Computed values

Formula, Symmetry, Theory, Volume in the random-phase approximation [Å^3/atom]
NaBaAlWO6, No. 1, the RPA on the volume (on PBEsol's orbitals), 13.55